Calculated properties

Within transition-state theory on rev-vdW-DF2//r2SCAN+rVV10, the reaction MoOCl4 → MoOCl3* + Cl* at a full inhibitor layer of ethanol (bound by EtOH → C2H5O* + ½ H2; 5.9 per nm²), less one molecule per cell, on bare (110) face of molybdenum (surface cell area 1.54 nm², p = 10 Pa) (remark: not checked against measurements; an upper limit; other bonds change too; the adsorbed precursor is ionized, so this holds only at about one per cell; the inhibitors move aside, over an unknown barrier; the reference layer relaxed to a lower form; with estimated vibrations) is found to have a base-10 logarithm of the per-site net rate in s⁻¹ at 250 °C, assuming no competing reactions of 4.2, a base-10 logarithm of the per-site net rate in s⁻¹ at 400 °C, assuming no competing reactions of 4.1 and a base-10 logarithm of the per-site net rate in s⁻¹ at 550 °C, assuming no competing reactions of 4.1. Within transition-state theory on r2SCAN+rVV10, the reaction Si-H* + GeH4 → Si-GeH3* + H2 on Si(100)-(2×1), with one H on each dimer atom (1.18 nm² cell, gas at 10 Pa) (remark: this method missed its lab check on sticking probabilities; a lower path may exist; an upper limit; with estimated vibrations) is found to have a base-10 logarithm of the per-site net rate in s⁻¹ at 150 °C, assuming no competing reactions of -23.3, a base-10 logarithm of the per-site net rate in s⁻¹ at 250 °C, assuming no competing reactions of -18.4, a base-10 logarithm of the per-site net rate in s⁻¹ at 350 °C, assuming no competing reactions of -15.1 and a base-10 logarithm of the per-site net rate in s⁻¹ at 450 °C, assuming no competing reactions of -12.6. Within transition-state theory on optB88-vdW//r2SCAN+rVV10, the reaction O-H* + Ru(tmm)(CO)3 → O-Ru(CO)3(tmm·H)* (Ru(tmm)(CO)3 = tricarbonyl(trimethylenemethane)ruthenium) at a full inhibitor layer of 3-hexyne (bound by hexyne + H* → C6H11*; 2.7 per nm²), less one molecule per cell, on amorphous TiO2 with 4.1 OH per nm² (1.46 nm² cell, gas at 10 Pa) (remark: not checked against measurements; one patch of a glass that a learned potential made; the product can fall back, so it assumes a further step that takes 1 s; with estimated vibrations) is found to have a base-10 logarithm of the per-site net rate in s⁻¹ at 150 °C, assuming no competing reactions of -4.4, a base-10 logarithm of the per-site net rate in s⁻¹ at 250 °C, assuming no competing reactions of -5.8 and a base-10 logarithm of the per-site net rate in s⁻¹ at 350 °C, assuming no competing reactions of -7.1. The reaction O-H* + Hf(NMe2)4 → O-Hf(NMe2)3* + HNMe2 (Hf(NMe2)4 = tetrakis(dimethylamido)hafnium) at a full inhibitor layer of bis(dimethylamino)dimethylsilane (bound by SiMe2(NMe2)2 + H* → SiC4H12N* + C2H7N; 2.3 per nm²), less one molecule per cell, on hydroxylated monoclinic ZrO2(-111), with 4.5 bridging OH per nm² (1.33 nm² cell, gas at 10 Pa) was studied in transition-state theory on ωB97M-V//r2SCAN+rVV10 (remark: not checked against measurements; with estimated vibrations), where its base-10 logarithm of the per-site net rate in s⁻¹ at 150 °C, assuming no competing reactions equals 4.1, its base-10 logarithm of the per-site net rate in s⁻¹ at 250 °C, assuming no competing reactions equals 4.1 and its base-10 logarithm of the per-site net rate in s⁻¹ at 350 °C, assuming no competing reactions equals 4.0. The reaction Ru(EtCp)2 → C14H17Ru* + H* (by C-H scission; Ru(EtCp)2 = bis(ethylcyclopentadienyl)ruthenium) at a full inhibitor layer of ethanol (bound by EtOH → C2H5O* + ½ H2; 5.7 per nm²) on bare (0001) face of ruthenium (surface cell area 1.57 nm², p = 10 Pa) was studied in transition-state theory on optB88-vdW//r2SCAN+rVV10 (remark: not checked against measurements; assumes that the H is carried off; the inhibitors move aside, over an unknown barrier; with estimated vibrations), where its base-10 logarithm of the per-site net rate in s⁻¹ at 150 °C, assuming no competing reactions equals -8.6, its base-10 logarithm of the per-site net rate in s⁻¹ at 250 °C, assuming no competing reactions equals -7.2 and its base-10 logarithm of the per-site net rate in s⁻¹ at 350 °C, assuming no competing reactions equals -6.3. The reaction RuCp2 → C10H9Ru* + H* (by C-H scission, with the H going to the surface's N; RuCp2 = bis(cyclopentadienyl)ruthenium) at a full inhibitor layer of butylphosphonic acid (bound by BuPO3H2 → PC4H10O3* + ½ H2; 5.6 per nm²), less one molecule per cell, on clean (100)-oriented TiN surface (surface cell area 1.78 nm², p = 10 Pa) was studied in transition-state theory on optB88-vdW//r2SCAN+rVV10 (remark: not checked against measurements; a structure isn't fully relaxed; from a constrained structure, not a true saddle; the final products' energy is unknown; with estimated vibrations), where its base-10 logarithm of the per-site net rate in s⁻¹ at 150 °C, assuming no competing reactions equals -50.7, its base-10 logarithm of the per-site net rate in s⁻¹ at 250 °C, assuming no competing reactions equals -41.0 and its base-10 logarithm of the per-site net rate in s⁻¹ at 350 °C, assuming no competing reactions equals -34.3. The reaction O-H* + InMe3 → O-InMe2* + CH4 (InMe3 = trimethylindium) at a full inhibitor layer of (dimethylamino)trimethylsilane (bound by SiMe3(NMe2) + H* → SiC3H9* + C2H7N; 2.8 per nm²), less one molecule per cell, on a-SiO2 with a surface OH coverage of 4.1 per nm² (surface cell area 1.45 nm², p = 10 Pa) was studied in transition-state theory on ωB97M-V//r2SCAN+rVV10 (remark: not checked against measurements; one patch of a glass that a learned potential made; the slab has a lower form; with estimated vibrations), where its base-10 logarithm of the per-site net rate in s⁻¹ at 150 °C, assuming no competing reactions equals -2.7, its base-10 logarithm of the per-site net rate in s⁻¹ at 250 °C, assuming no competing reactions equals -2.6 and its base-10 logarithm of the per-site net rate in s⁻¹ at 350 °C, assuming no competing reactions equals -2.5. Within transition-state theory on r2SCAN+rVV10, the reaction [C11H19O2]* + Hf(NMe2)4 → NMe2* + [C11H19O2]Hf(NMe2)3 (Hf(NMe2)4 = tetrakis(dimethylamido)hafnium) at a full inhibitor layer of 2,2,6,6-tetramethyl-3,5-heptanedione (enol) (bound by Hthd + NH2* → C11H19O2* + NH3; 1.7 per nm²), less one molecule per cell, on a-Si3N4 with 4.3 NH2/nm² and 4.3 NH/nm² (surface cell area 1.16 nm², p = 10 Pa) (remark: not checked against measurements; from a constrained structure, not a true saddle; its edge-sharing tetrahedra may be unusually reactive; one patch of a glass that a learned potential made; other bonds change too; the final products' energy is unknown; the reference layer relaxed to a lower form; the slab has a lower form; with estimated vibrations) is found to have a base-10 logarithm of the per-site net rate in s⁻¹ at 150 °C, assuming no competing reactions of -56.9, a base-10 logarithm of the per-site net rate in s⁻¹ at 250 °C, assuming no competing reactions of -47.5 and a base-10 logarithm of the per-site net rate in s⁻¹ at 350 °C, assuming no competing reactions of -41.1. Within transition-state theory on r2SCAN+rVV10, the reaction [C5H7O2]* + HfCl4 → Cl* + [C5H7O2]HfCl3* at a full inhibitor layer of acetylacetone (enol) (bound by Hacac + OH* → C5H7O2* + H2O; 3.1 per nm²) on a-Ta2O5 with a surface OH coverage of 4.7 per nm² (surface cell area 1.27 nm², p = 10 Pa) (remark: not checked against measurements; from a constrained structure, not a true saddle; in the adsorbed product the ligand only bridges to the surface; one patch of a glass that a learned potential made; the product can fall back, so it assumes a further step that takes 1 s; the slab has a lower form; the top may be a constrained point on the way into the layer; with estimated vibrations) is found to have a base-10 logarithm of the per-site net rate in s⁻¹ at 150 °C, assuming no competing reactions of -7.8, a base-10 logarithm of the per-site net rate in s⁻¹ at 250 °C, assuming no competing reactions of -6.3 and a base-10 logarithm of the per-site net rate in s⁻¹ at 350 °C, assuming no competing reactions of -5.3. Within transition-state theory on HSE06-D3(BJ)//r2SCAN+rVV10, the reaction MoF6 → MoF5* + F* (with one of the surface's OH pulled off it and onto the Mo, so that the unit has no bond to the surface) on amorphous MoO3 with 4.1 OH per nm² (a model of molybdenum's native oxide) (1.46 nm² cell, gas at 10 Pa) (remark: r2SCAN+rVV10 missed its lab check on sticking probabilities; a product has no bond to the surface, and might desorb; from a constrained structure, not a true saddle; one patch of a glass that a learned potential made; the product can fall back, so it assumes a further step that takes 1 s; with estimated vibrations) is found to have a base-10 logarithm of the per-site net rate in s⁻¹ at 150 °C, assuming no competing reactions of -5.7, a base-10 logarithm of the per-site net rate in s⁻¹ at 250 °C, assuming no competing reactions of -7.0, a base-10 logarithm of the per-site net rate in s⁻¹ at 350 °C, assuming no competing reactions of -7.8 and a base-10 logarithm of the per-site net rate in s⁻¹ at 450 °C, assuming no competing reactions of -8.4. The reaction Mo(CO)6 → Mo(CO)5* + CO at a full inhibitor layer of butylphosphonic acid (bound by BuPO3H2 + OH* → PC4H10O3* + H2O; 5.4 per nm²) on amorphous Al2O3 with 7.2 OH per nm² (1.11 nm² cell, gas at 10 Pa) was studied in transition-state theory on optB88-vdW//r2SCAN+rVV10 (remark: not checked against measurements; a structure isn't fully relaxed; from a constrained structure, not a true saddle; one patch of a glass that a learned potential made; the final products' energy is unknown; the reference layer relaxed to a lower form; the slab has a lower form; with estimated vibrations), where its base-10 logarithm of the per-site net rate in s⁻¹ at 150 °C, assuming no competing reactions equals -142.9, its base-10 logarithm of the per-site net rate in s⁻¹ at 250 °C, assuming no competing reactions equals -115.7 and its base-10 logarithm of the per-site net rate in s⁻¹ at 350 °C, assuming no competing reactions equals -97.1. Within transition-state theory on optB88-vdW//r2SCAN+rVV10, the reaction AlMe3 → AlMe2* + Me* (AlMe3 = trimethylaluminium) at a full inhibitor layer of acetic acid (bound by AcOH → C2H3O2* + ½ H2; 6.7 per nm²), less one molecule per cell, on bare (111) face of copper (surface cell area 1.48 nm², p = 10 Pa) (remark: not checked against measurements; from a constrained structure, not a true saddle; the inhibitors move aside, over an unknown barrier; the true top may be higher; with estimated vibrations) is found to have a base-10 logarithm of the per-site net rate in s⁻¹ at 150 °C, assuming no competing reactions of 1.6, a base-10 logarithm of the per-site net rate in s⁻¹ at 250 °C, assuming no competing reactions of 1.3 and a base-10 logarithm of the per-site net rate in s⁻¹ at 350 °C, assuming no competing reactions of 1.1.